DFT results

Cs2CrCl2F4 (I4/mmm) was studied in r2SCAN+U+rVV10 shifted to the HSE06 gap, where its refractive index extrapolated to infinite wavelength equals 1.69, its high-frequency dielectric constant equals 2.86, its refractive index at 589 nm equals 1.72, its long-wavelength birefringence equals 0.101, its birefringence at 589 nm equals 0.121 and its energy at which direct absorption first reaches 1 per micrometre equals 4.97 eV.
Within r2SCAN+rVV10 shifted to the HSE06 gap, C14H13BN6ORuS (P-1) is found to have a refractive index extrapolated to infinite wavelength of 1.84, a high-frequency dielectric constant of 3.39, a refractive index at 589 nm of 1.89, a long-wavelength birefringence of 0.224, a birefringence at 589 nm of 0.249 and an Abbe value of 20.
Within r2SCAN+U shifted to the HSE06 gap, Ga2UBr6 (P21/c) is found to have a refractive index extrapolated to infinite wavelength of 2.00, a high-frequency dielectric constant of 4.01, a refractive index at 589 nm of 2.08, a long-wavelength birefringence of 0.040, a birefringence at 589 nm of 0.046 and an energy at which direct absorption first reaches 1 per micrometre of 3.04 eV.
C6H13NO4 (P2/c) was studied in r2SCAN+rVV10 shifted to the HSE06 gap, where its refractive index extrapolated to infinite wavelength equals 1.51, its high-frequency dielectric constant equals 2.27, its refractive index at 589 nm equals 1.52, its long-wavelength birefringence equals 0.132, its birefringence at 589 nm equals 0.141 and its Abbe value equals 64.
wurtzite cadmium(II) telluride was studied in r2SCAN shifted to the HSE06 gap + SOC, where its refractive index extrapolated to infinite wavelength equals 2.66, its high-frequency dielectric constant equals 7.08, its refractive index at 589 nm equals 2.98, its long-wavelength birefringence equals 0.015, its birefringence at 589 nm equals 0.031 and its energy at which direct absorption first reaches 1 per micrometre equals 1.47 eV. Experimentally, CdTe (F-43m) has a refractive index of 2.6 (at 10000 nm). Experimentally, CdTe (zincblende, F-43m) has an electronic permittivity of 7.1 (300 K).
Within r2SCAN+rVV10 shifted to the HSE06 gap, C₈H₁₆Br₄S₂Te (P2₁/c) is found to have a refractive index extrapolated to infinite wavelength of 2.16, a high-frequency dielectric constant of 4.68, a refractive index at 589 nm of 2.42, a long-wavelength birefringence of 0.028, a birefringence at 589 nm of 0.178 and an energy at which direct absorption first reaches 1 per micrometre of 2.64 eV.
SrAg₂SiSe₃S (P1) was studied in r2SCAN+rVV10 shifted to the HSE06 gap, where its refractive index extrapolated to infinite wavelength equals 2.55, its high-frequency dielectric constant equals 6.50, its refractive index at 589 nm equals 2.76, its long-wavelength birefringence equals 0.198, its birefringence at 589 nm equals 0.274 and its energy at which direct absorption first reaches 1 per micrometre equals 2.50 eV.
Pa₂NpO₇ (R-3m) was studied in r2SCAN shifted to the HSE06 gap, where its refractive index extrapolated to infinite wavelength equals 2.20, its high-frequency dielectric constant equals 4.85, its refractive index at 589 nm equals 2.26, its long-wavelength birefringence equals 0.026, its birefringence at 589 nm equals 0.019 and its Abbe value equals 25.
K₄La₃PuO₈ (R-3m) was studied in r2SCAN shifted to the HSE06 gap, where its refractive index extrapolated to infinite wavelength equals 1.86, its high-frequency dielectric constant equals 3.47, its refractive index at 589 nm equals 1.92, its long-wavelength birefringence equals 0.123, its birefringence at 589 nm equals 0.150 and its energy at which direct absorption first reaches 1 per micrometre equals 2.74 eV.
BiNi₂ScO₆ (R3) was studied in r2SCAN+U shifted to the HSE06 gap, where its refractive index extrapolated to infinite wavelength equals 2.24, its high-frequency dielectric constant equals 5.02, its refractive index at 589 nm equals 2.37, its long-wavelength birefringence equals 0.069, its birefringence at 589 nm equals 0.088 and its energy at which direct absorption first reaches 1 per micrometre equals 2.70 eV.
AgRhF₄ (Cmmm) was studied in r2SCAN shifted to the HSE06 gap, where its refractive index extrapolated to infinite wavelength equals 1.86, its high-frequency dielectric constant equals 3.46, its refractive index at 589 nm equals 1.96, its long-wavelength birefringence equals 0.168, its birefringence at 589 nm equals 0.200 and its Abbe value equals 9.7.
CaThV2O8 (I-4m2) was studied in r2SCAN shifted to the HSE06 gap, where its refractive index extrapolated to infinite wavelength equals 2.02, its high-frequency dielectric constant equals 4.06, its refractive index at 589 nm equals 2.07, its long-wavelength birefringence equals 0.167, its birefringence at 589 nm equals 0.182 and its Abbe value equals 27.